Formula; Space group; Case; Theory; Remark; Result
orthorhombic Ta2WMoAl12; Pmmm; -; r²SCAN; doubtful; near-Fermi-level density of states (DOS, window half-width ≈ 0.4 eV) 0.349 states/eV per atom
Ta3CB2; Amm2; on the lattice of Ta3CN2; r²SCAN; -; near-Fermi-level density of states (DOS, window half-width ≈ 0.4 eV) 0.419 states/eV per atom
monoclinic SnGeSi5C5; Cm; -; r²SCAN; -; near-Fermi-level density of states (DOS, window half-width ≈ 0.4 eV) 0.138 states/eV per atom
monoclinic MoSeTe; Pm; -; optB88-vdW; -; near-Fermi-level density of states (DOS, window half-width ≈ 0.4 eV) 0.355 states/eV per atom
CoAl3; P42/mnm; on the lattice of CoGa3; GGA-PBE; -; near-Fermi-level density of states (DOS, window half-width ≈ 0.4 eV) 0.352 states/eV per atom
AgCuMn2As2; Pm; -0.75% uniaxial strain along [100]; GGA-PBE; -; "near-Fermi-level density of states (DOS, window half-width ≈ 0.4 eV) 0.463 states/eV per atom; maximum local spin moment 3.398 μB; elastic strain energy 0.280 meV/atom; uniaxial stress σ (positive in tension) -0.496 GPa"
trigonal GeGa4Te7; P-3m1; -; r2SCAN+D3(BJ); -; near-Fermi-level density of states (DOS, window half-width ≈ 0.4 eV) 0.393 states/eV per atom
monoclinic Ti7IrSi8; Pm; ε_biax = +1% in the (001) plane, all other strains zero; GGA-PBEsol; -; "near-Fermi-level density of states (DOS, window half-width ≈ 0.4 eV) 0.502 states/eV per atom; elastic strain energy 3.136 meV/atom; mean in-plane stress (negative in compression) 3.731 GPa"
hexagonal CaPt2Al9; P6/mmm; -; RPBE; -; near-Fermi-level density of states (DOS, window half-width ≈ 0.4 eV) 0.335 states/eV per atom
Au3Al2GaSe6; Cm; -; GGA-PBE; -; near-Fermi-level density of states (DOS, window half-width ≈ 0.4 eV) 0.265 states/eV per atom
orthorhombic Zn3Ge3As4F4; Imm2; -; GGA-PBE; -; near-Fermi-level density of states (DOS, window half-width ≈ 0.4 eV) 0.134 states/eV per atom
orthorhombic HfTiV2O8; C222; cell parameters taken from HfTiZr2O8; GGA-PBEsol; doubtful; "near-Fermi-level density of states (DOS, window half-width ≈ 0.4 eV) 0.459 states/eV per atom; spin polarisation of the electronic states near the Fermi level 97.09 %"
orthorhombic InNa3O2; Pmmm; -; PBEsol+U; -; near-Fermi-level density of states (DOS, window half-width ≈ 0.4 eV) 0.233 states/eV per atom
monoclinic W3MoGeSi7; Cm; +2.4% biaxial strain parallel to (001); DFT-LDA; -; near-Fermi-level density of states (DOS, window half-width ≈ 0.4 eV) 0.177 states/eV per atom
orthorhombic Mo3SnSe8; Pmm2; -; GGA-PBE; -; near-Fermi-level density of states (DOS, window half-width ≈ 0.4 eV) 0.258 states/eV per atom
monoclinic Ti2SnMoS8; C2/m; strained +1.8% in shear between [010] and [100]; PBE+SOC; -; near-Fermi-level density of states (DOS, window half-width ≈ 0.4 eV) 0.407 states/eV per atom